Calculated properties

Mo deposition on an Mo(321) substrate by thermal ALD with sequential exposures to MoO₂Cl₂ and then B₂H₆, doses: 10 Pa for 2 s then 100 Pa for 10 s, with 5 s purges; a mean-field microkinetic model on r²SCAN+rVV10//rev-vdW-DF2 (worse than guessing on published processes) (remark: this model missed its lab check; every site acts as a step edge in the model; saturation is unsure, as dense layers rebuild the surface; no growth of Mo, with solid B6O favoured; that may be false, as this functional puts deposition too far uphill; not yet steady); net Mo atom uptake per ALD cycle at 200 °C: 0.00 atoms/nm²